| crystal | symmetry | case | method | remark | surface energy γ [J m⁻²] |
|---|---|---|---|---|---|
| UReB<sub>4</sub>(010) surface | Cmmm | 13.9 Å thick layer | r²SCAN | - | 2.79 |
| rock-salt tin selenide(110) surface | - | 6.3 Å thick layer | PBEsol | - | 0.54 |
| CsICl<sub>6</sub>(11-20) surface | R-3m | 15.0 Å thick layer | LDA | - | 0.10 |
| SrCoAsO6 | P312 | (11-20) surface, 7.3 Å film | PBEsol+U | doubtful: it includes the strain energy of another functional's geometry | 0.93 |
| BaSI | C2/m | (010) surface, 12.7 Å film | HSE06 | - | 0.24 |
| PuRh<sub>3</sub>(111) surface | Pm-3m | 11.4 Å thick layer | rev-vdW-DF2 | doubtful: it includes the strain energy of another functional's geometry | 2.22 |
| CdSiPAs(010) surface | Cc | 4.1 Å thick layer | HSE06 | - | 0.55 |
| SrY<sub>2</sub>F<sub>8</sub>(001) surface | C2 | 15.4 Å thick layer | SevenNet-0 (machine-learned potential) | - | 0.44 |
| MnFe<sub>2</sub>Ni<sub>3</sub>(010) surface | Amm2 | 5.2 Å thick layer | PBEsol | - | 2.62 |
| MnNiF<sub>6</sub>(11-20) surface | R-3 | 9.9 Å thick layer | PBEsol | - | 0.91 |
| α-osmium tetraphosphide(010) surface | P2<sub>1</sub>/c | 4.7 Å thick layer | r²SCAN | - | 1.56 |
| ordered AlP<sub>0.4</sub>Sb<sub>0.6</sub>(11-20) surface | R3m | 8.3 Å thick layer | PBEsol | - | 0.60 |